Calculations on the (131) face of LiMg₂Ag₂ (#63) with r2SCAN yield a surface energy per unit area of 0.9 J m-2.

Calculations on the (110) face of o-Fe₃B with r2SCAN yield a surface energy per unit area of 2.6 J m-2.

Calculations on the (10-10) face of Nd₅CuBi₃ (#193) with r2SCAN+rVV10 yield a surface energy per unit area of 0.9 J m-2.

Calculations on the (100) face of CdInAsS (#29) with r2SCAN yield a surface energy per unit area of 0.5 J m-2.

With r2SCAN+rVV10, we obtain for the (311) face of BaBi₃ (#221) a surface energy per unit area of 0.6 J m-2.

Calculations on the (110) face of double perovskite K₂LiInF₆ with r2SCAN yield a surface energy per unit area of 0.4 J m-2.

With r2SCAN, we obtain for the (10-11) face of NaCaP (#189) (remark: may be polar) a surface energy per unit area of 0.7 J m-2.

Calculations on the (230) face of Ag₃SbS₄ (#31) with r2SCAN+rVV10 yield a surface energy per unit area of 0.4 J m-2.

Calculations on the (001) surface of HfTi2Sn (Cmcm) with r2SCAN yield a surface energy per unit area of 1.8 J m-2.

With r2SCAN+rVV10, we obtain for the (010) surface of CaSbO2Cl (Cmcm) a surface energy per unit area of 0.6 J m-2.

With r2SCAN+D4, we obtain for the (10-2) surface of Sb3AsTe6 (P21/m) a surface energy per unit area of 0.1 J m-2.

With r2SCAN, we obtain for the (101) face of Mg₃HgTe₄ (#121) a surface energy per unit area of 0.4 J m-2.

Calculations on the (0001) face of Cu₃ScSe₃ (#148) with r2SCAN yield a surface energy per unit area of 0.3 J m-2.

Calculations on the (11-4) surface of Ba5Ce4ZrO15 (C2/m) with r2SCAN yield a surface energy per unit area of 0.9 J m-2.

Calculations on the (010) surface of Hf(CN2)2 (Pbcn) with r2SCAN+rVV10 yield a surface energy per unit area of 0.7 J m-2.

Calculations on the (011) face of CsYZnTe₃ (#63) with r2SCAN yield a surface energy per unit area of 0.3 J m-2.

With r2SCAN, we obtain for the (010) face of Sc₃Hf₄N₈ (#12) a surface energy per unit area of 1.4 J m-2.

With r2SCAN, we obtain for the (20-1) surface of InSI (P21/c) a surface energy per unit area of 0.1 J m-2.

With r2SCAN, we obtain for the (3-2-12) face of In₃CrF₆ (#148) a surface energy per unit area of 0.2 J m-2.

With r2SCAN, we obtain for the (210) face of Zr₅Al₃ (#140) a surface energy per unit area of 1.9 J m-2.

Calculations on the (100) surface of AgTe3 (Im-3m) with r2SCAN yield a surface energy per unit area of 0.2 J m-2.

Calculations on the (103) face of Ta₂B (#140) with r2SCAN yield a surface energy per unit area of 3.3 J m-2.

With r2SCAN+U, we obtain for the (21-31) face of TiNb₃O₆ (#148) a surface energy per unit area of 1.2 J m-2.

With r2SCAN, we obtain for the (015) face of LaMg₂Ga₄ (#71) a surface energy per unit area of 0.9 J m-2.